Relaxed structures from a DFT study of SiH3(NMe2) adsorbed on AlN(0001), with three F for every four top Al atoms

They can include metastable forms and reference structures, such as a clean host or a free molecule. Learned potentials proposed many of the starting structures, and made any amorphous part.

A slab (Al48C2F9H18N49Si), relaxed in r2SCAN+rVV10 with the first 57 atoms held:
127
Lattice="10.7517 0 0 -5.3759 9.3113 0 0 0 32" pbc="T T F"
H 1.787 0.009 5
H -0.885 1.552 5
H 1.787 3.095 5
H 7.163 3.113 5
H 4.49 4.655 5
H 1.787 6.216 5
H 7.163 6.198 5
H -0.885 7.759 5
H 1.787 9.302 5
N 7.169 0.002 6.022
N 4.48 1.552 6.022
N 9.854 1.552 6.023
N 1.793 3.105 6.023
N 7.169 3.102 6.022
N -0.896 4.656 6.022
N 4.478 4.656 6.023
N -3.583 6.209 6.022
N 1.793 6.206 6.023
N -0.898 7.759 6.023
N 4.48 7.759 6.022
N -3.583 9.309 6.023
Al 3.621 0.064 6.586
Al 0.896 1.552 6.617
Al 6.199 1.552 6.586
Al 3.621 3.04 6.586
Al -1.755 3.167 6.586
Al 0.823 4.655 6.586
Al 6.272 4.656 6.617
Al -1.755 6.144 6.586
Al 3.621 6.271 6.586
Al 0.896 7.759 6.617
Al 6.199 7.759 6.586
Al 3.621 9.248 6.586
N 3.584 0 8.481
N 8.96 0 8.481
N 0.896 1.552 8.481
N 6.272 1.552 8.481
N -1.792 3.104 8.481
N 3.584 3.104 8.481
N 0.896 4.656 8.481
N 6.272 4.656 8.481
N -1.792 6.207 8.481
N 3.584 6.207 8.481
N -4.48 7.759 8.481
N 0.896 7.759 8.481
Al 1.792 0 9.069
Al 7.168 0 9.069
Al -0.896 1.552 9.069
Al 4.48 1.552 9.069
Al 1.792 3.104 9.069
Al 7.168 3.104 9.069
Al -0.896 4.656 9.069
Al 4.48 4.656 9.069
Al -3.584 6.207 9.069
Al 1.792 6.207 9.069
Al -0.896 7.759 9.069
Al 4.48 7.759 9.069
N 4.489 1.546 10.942
N 9.847 1.56 10.948
N 1.793 3.099 10.946
N -0.892 4.659 10.95
N 4.486 4.66 10.942
N 4.485 7.768 10.95
N -3.586 9.305 10.936
N 7.163 3.111 10.959
N 1.788 6.211 10.962
N 7.172 6.197 10.966
N -0.903 7.752 10.956
N 1.792 9.31 10.951
Al 0.89 1.533 11.529
Al 3.603 3.099 11.537
Al 0.888 4.646 11.534
Al 3.602 6.216 11.544
Al 3.578 0.004 11.563
Al 8.959 0.003 11.58
Al 6.276 1.553 11.587
Al -1.797 3.121 11.576
Al 6.265 4.655 11.604
Al -1.791 6.195 11.603
Al -4.475 7.755 11.584
Al 0.882 7.777 11.557
N 3.57 0.009 13.428
N 0.892 1.542 13.388
N 3.59 3.092 13.402
N 0.924 4.637 13.45
N 3.579 6.227 13.422
N 0.879 7.758 13.442
N 8.967 0.024 13.466
N 6.279 1.547 13.466
N -1.781 3.147 13.456
N 6.229 4.652 13.489
N -1.768 6.171 13.507
N -4.475 7.755 13.459
Al 1.8 6.224 13.846
Al 1.821 3.051 13.881
Al -0.89 1.578 14.003
Al 7.171 0.005 14.102
Al 4.481 1.544 14.079
Al 7.161 3.108 14.092
Al -0.851 4.64 14.143
Al 4.434 4.652 14.088
Al 7.152 6.199 14.107
Al -0.935 7.788 14.052
Al 4.488 7.773 14.094
Al -3.587 9.308 14.076
F 1.673 0.201 15.72
F 4.359 1.675 15.723
F -0.699 1.955 15.652
H 1.647 2.765 15.654
F 7.309 3.127 15.746
F 3.916 4.654 15.681
F 4.364 7.678 15.739
F -0.987 7.82 15.717
F 1.768 9.115 15.745
F 7.168 6.168 15.762
H 0.565 6.699 15.786
H 1.913 5.404 15.911
N -0.133 4.672 16.111
C 0.913 5.758 16.226
Si 0.738 3.203 16.813
H -1.626 5.972 16.924
H -2.021 4.24 17.008
C -1.229 4.979 17.116
H 1.079 6.026 17.271
H 1.797 3.865 17.607
H 0.028 2.294 17.71
H -0.814 4.947 18.128

A slab (Al48C2F9H18N49Si), relaxed in r2SCAN+rVV10 with the first 57 atoms held:
127
Lattice="10.7517 0 0 -5.3759 9.3113 0 0 0 32" pbc="T T F"
H 1.787 0.009 5
H -0.885 1.552 5
H 1.787 3.095 5
H 7.163 3.113 5
H 4.49 4.655 5
H 1.787 6.216 5
H 7.163 6.198 5
H -0.885 7.759 5
H 1.787 9.302 5
N 7.169 0.002 6.022
N 4.48 1.552 6.022
N 9.854 1.552 6.023
N 1.793 3.105 6.023
N 7.169 3.102 6.022
N -0.896 4.656 6.022
N 4.478 4.656 6.023
N -3.583 6.209 6.022
N 1.793 6.206 6.023
N -0.898 7.759 6.023
N 4.48 7.759 6.022
N -3.583 9.309 6.023
Al 3.621 0.064 6.586
Al 0.896 1.552 6.617
Al 6.199 1.552 6.586
Al 3.621 3.04 6.586
Al -1.755 3.167 6.586
Al 0.823 4.655 6.586
Al 6.272 4.656 6.617
Al -1.755 6.144 6.586
Al 3.621 6.271 6.586
Al 0.896 7.759 6.617
Al 6.199 7.759 6.586
Al 3.621 9.248 6.586
N 3.584 0 8.481
N 8.96 0 8.481
N 0.896 1.552 8.481
N 6.272 1.552 8.481
N -1.792 3.104 8.481
N 3.584 3.104 8.481
N 0.896 4.656 8.481
N 6.272 4.656 8.481
N -1.792 6.207 8.481
N 3.584 6.207 8.481
N -4.48 7.759 8.481
N 0.896 7.759 8.481
Al 1.792 0 9.069
Al 7.168 0 9.069
Al -0.896 1.552 9.069
Al 4.48 1.552 9.069
Al 1.792 3.104 9.069
Al 7.168 3.104 9.069
Al -0.896 4.656 9.069
Al 4.48 4.656 9.069
Al -3.584 6.207 9.069
Al 1.792 6.207 9.069
Al -0.896 7.759 9.069
Al 4.48 7.759 9.069
N 7.172 0.006 10.949
N -0.88 1.546 10.948
N 1.792 3.106 10.948
N 7.159 3.101 10.935
N -0.899 4.657 10.947
N 7.158 6.21 10.941
N -0.891 7.764 10.943
N 1.796 0.002 10.959
N 4.471 1.552 10.967
N 4.481 4.644 10.956
N 1.793 6.208 10.962
N 4.481 7.761 10.952
Al 8.947 3.09 11.521
Al 0.892 4.644 11.533
Al -1.806 6.221 11.537
Al 3.606 6.205 11.55
Al 8.964 0.001 11.581
Al 0.913 1.556 11.581
Al 6.265 1.554 11.584
Al 3.573 3.098 11.603
Al 6.278 4.652 11.57
Al -4.481 7.763 11.587
Al 0.894 7.779 11.552
Al -1.789 9.306 11.597
N 8.952 3.095 13.382
N 6.287 4.648 13.433
N 0.867 4.67 13.449
N -1.805 6.207 13.404
N 3.592 6.192 13.437
N 0.916 7.765 13.428
N 8.977 0.019 13.467
N 0.928 1.584 13.46
N 6.266 1.554 13.458
N 3.54 3.106 13.506
N 6.265 7.763 13.466
N -1.775 9.273 13.484
Al 1.804 6.221 13.846
Al -0.956 4.653 13.877
Al -0.878 1.573 14.001
Al 7.176 0.015 14.098
Al 4.48 1.534 14.103
Al 1.757 3.136 14.145
Al 7.168 3.098 14.076
Al 4.523 4.637 14.052
Al 7.161 6.206 14.083
Al -0.878 7.72 14.089
Al 4.482 7.764 14.099
Al -3.576 9.307 14.091
H -1.114 4.361 15.649
F 1.741 0.134 15.745
F -0.646 1.941 15.651
F 7.406 3.097 15.719
F 4.57 4.609 15.718
F -3.419 6.166 15.726
F -0.625 7.283 15.685
F 4.318 7.639 15.742
F 1.784 9.178 15.743
F 4.444 1.531 15.758
H 2.821 5.396 15.785
H 1.024 5.906 15.913
N 1.425 3.77 16.11
C 1.834 5.221 16.227
Si -0.287 3.777 16.806
H 3.3 3.134 16.924
H 2.003 1.921 17.006
C 2.242 2.978 17.115
H 1.986 5.498 17.272
H -0.25 5.026 17.6
H -0.705 2.713 17.718
H 2.003 3.32 18.127

A slab (Al48C2F9H18N49Si), relaxed in r2SCAN+rVV10 with the first 57 atoms held:
127
Lattice="10.7517 0 0 -5.3759 9.3113 0 0 0 32" pbc="T T F"
H 1.787 0.009 5
H -0.885 1.552 5
H 1.787 3.095 5
H 7.163 3.113 5
H 4.49 4.655 5
H 1.787 6.216 5
H 7.163 6.198 5
H -0.885 7.759 5
H 1.787 9.302 5
N 7.169 0.002 6.022
N 4.48 1.552 6.022
N 9.854 1.552 6.023
N 1.793 3.105 6.023
N 7.169 3.102 6.022
N -0.896 4.656 6.022
N 4.478 4.656 6.023
N -3.583 6.209 6.022
N 1.793 6.206 6.023
N -0.898 7.759 6.023
N 4.48 7.759 6.022
N -3.583 9.309 6.023
Al 3.621 0.064 6.586
Al 0.896 1.552 6.617
Al 6.199 1.552 6.586
Al 3.621 3.04 6.586
Al -1.755 3.167 6.586
Al 0.823 4.655 6.586
Al 6.272 4.656 6.617
Al -1.755 6.144 6.586
Al 3.621 6.271 6.586
Al 0.896 7.759 6.617
Al 6.199 7.759 6.586
Al 3.621 9.248 6.586
N 3.584 0 8.481
N 8.96 0 8.481
N 0.896 1.552 8.481
N 6.272 1.552 8.481
N -1.792 3.104 8.481
N 3.584 3.104 8.481
N 0.896 4.656 8.481
N 6.272 4.656 8.481
N -1.792 6.207 8.481
N 3.584 6.207 8.481
N -4.48 7.759 8.481
N 0.896 7.759 8.481
Al 1.792 0 9.069
Al 7.168 0 9.069
Al -0.896 1.552 9.069
Al 4.48 1.552 9.069
Al 1.792 3.104 9.069
Al 7.168 3.104 9.069
Al -0.896 4.656 9.069
Al 4.48 4.656 9.069
Al -3.584 6.207 9.069
Al 1.792 6.207 9.069
Al -0.896 7.759 9.069
Al 4.48 7.759 9.069
N 7.17 0.004 10.942
N -0.882 1.547 10.95
N 7.156 3.106 10.932
N -0.894 4.656 10.94
N 7.164 6.208 10.946
N -0.897 7.76 10.946
N 4.484 7.759 10.949
N 1.792 0.007 10.962
N 4.471 1.55 10.966
N 1.795 3.102 10.952
N 4.48 4.645 10.957
N 1.792 6.211 10.966
Al 8.945 3.102 11.517
Al 0.89 4.64 11.541
Al 3.607 6.207 11.547
Al 0.886 7.783 11.548
Al 0.909 1.559 11.584
Al 6.269 1.556 11.573
Al 3.579 3.097 11.604
Al 6.277 4.656 11.575
Al -1.798 6.208 11.562
Al -4.477 7.761 11.586
Al -1.793 9.303 11.597
Al 3.585 9.307 11.564
N 8.971 0.011 13.447
N 6.275 1.552 13.44
N 8.943 3.095 13.369
N 0.896 4.662 13.445
N 6.277 4.653 13.44
N -1.79 6.184 13.43
N 3.589 6.206 13.439
N 0.906 7.774 13.427
N 0.9 1.594 13.483
N 3.56 3.098 13.511
N -4.482 7.764 13.462
N -1.789 9.274 13.484
Al 1.796 6.227 13.797
Al 9.837 1.572 13.93
Al -0.932 4.626 13.993
Al 7.173 0.017 14.092
Al 4.497 1.522 14.089
Al 1.785 3.134 14.144
Al 7.164 3.102 14.063
Al 4.512 4.653 14.063
Al -3.582 6.204 14.09
Al -0.888 7.717 14.098
Al 4.488 7.768 14.099
Al -3.586 9.306 14.094
H -0.765 4.181 15.572
F 1.682 0.209 15.743
F 4.553 1.465 15.741
F -0.883 1.869 15.718
F 7.392 3.106 15.707
F 4.497 4.721 15.724
F -3.458 6.221 15.735
F -0.637 7.363 15.709
F 4.363 7.733 15.746
F 1.848 9.225 15.738
H 2.548 5.41 15.984
H 0.71 5.556 16.041
N 1.504 3.537 16.151
C 1.601 5.023 16.387
Si -0.132 2.986 16.797
H 3.51 3.288 16.846
H 2.513 1.817 16.941
C 2.528 2.892 17.077
H 1.673 5.225 17.458
H -0.851 3.975 17.62
H 0.248 1.877 17.687
H 2.269 3.138 18.108

A slab (Al48F9H9N48), relaxed in r2SCAN+rVV10 with the first 57 atoms held:
114
Lattice="10.7517 0 0 -5.3759 9.3113 0 0 0 28" pbc="T T F"
H 1.787 0.009 5
H -0.885 1.552 5
H 1.787 3.095 5
H 7.163 3.113 5
H 4.49 4.655 5
H 1.787 6.216 5
H 7.163 6.198 5
H -0.885 7.759 5
H 1.787 9.302 5
N 7.169 0.002 6.022
N 4.48 1.552 6.022
N 9.854 1.552 6.023
N 1.793 3.105 6.023
N 7.169 3.102 6.022
N -0.896 4.656 6.022
N 4.478 4.656 6.023
N -3.583 6.209 6.022
N 1.793 6.206 6.023
N -0.898 7.759 6.023
N 4.48 7.759 6.022
N -3.583 9.309 6.023
Al 3.621 0.064 6.586
Al 0.896 1.552 6.617
Al 6.199 1.552 6.586
Al 3.621 3.04 6.586
Al -1.755 3.167 6.586
Al 0.823 4.655 6.586
Al 6.272 4.656 6.617
Al -1.755 6.144 6.586
Al 3.621 6.271 6.586
Al 0.896 7.759 6.617
Al 6.199 7.759 6.586
Al 3.621 9.248 6.586
N 3.584 0 8.481
N 8.96 0 8.481
N 0.896 1.552 8.481
N 6.272 1.552 8.481
N -1.792 3.104 8.481
N 3.584 3.104 8.481
N 0.896 4.656 8.481
N 6.272 4.656 8.481
N -1.792 6.207 8.481
N 3.584 6.207 8.481
N -4.48 7.759 8.481
N 0.896 7.759 8.481
Al 1.792 0 9.069
Al 7.168 0 9.069
Al -0.896 1.552 9.069
Al 4.48 1.552 9.069
Al 1.792 3.104 9.069
Al 7.168 3.104 9.069
Al -0.896 4.656 9.069
Al 4.48 4.656 9.069
Al -3.584 6.207 9.069
Al 1.792 6.207 9.069
Al -0.896 7.759 9.069
Al 4.48 7.759 9.069
N 1.819 3.108 10.947
N -0.931 4.651 10.936
N 4.505 4.657 10.931
N 1.769 6.205 10.902
N -0.898 7.756 10.945
N 4.483 7.767 10.921
N 1.78 0.011 10.998
N 4.495 1.548 10.971
N -0.872 1.569 10.958
N 7.154 3.087 10.983
N 7.155 6.213 10.966
N 1.797 9.298 10.963
Al 0.868 4.657 11.488
Al 3.569 6.211 11.465
Al 8.984 0.002 11.554
Al 6.282 1.52 11.635
Al 0.908 1.599 11.589
Al 3.624 3.122 11.575
Al 8.948 3.099 11.597
Al 6.279 4.656 11.613
Al -1.803 6.208 11.587
Al 0.892 7.736 11.557
Al 6.237 7.747 11.591
Al -1.774 9.306 11.561
N 0.833 4.649 13.319
N 3.515 6.216 13.272
N 9.03 0.005 13.405
N 0.895 7.671 13.429
N 0.978 1.653 13.542
N 8.947 3.078 13.487
N 3.677 3.168 13.463
N 6.285 4.669 13.508
N -1.802 6.211 13.461
N 6.2 7.791 13.514
N -1.795 9.294 13.451
N 6.292 1.434 13.576
Al 1.79 0.015 13.823
Al 1.893 3.294 14.012
Al -0.909 4.649 14.044
Al 1.81 6.101 13.962
Al 1.897 9.131 14.028
Al -0.875 1.546 14.092
Al 4.461 1.545 14.128
Al 7.158 3.074 14.127
Al 4.485 4.826 14.059
Al -0.884 7.737 14.096
Al 4.349 7.655 14.145
Al -3.581 6.242 14.158
F 2.418 4.719 15.225
F 4.831 6.162 15.315
F 2.765 7.945 15.275
F 9.986 1.212 15.723
F 3.935 1.657 15.712
F -0.561 4.612 15.671
F -0.555 8.028 15.702
F 7.043 3.09 15.781
F -3.293 6.615 15.752
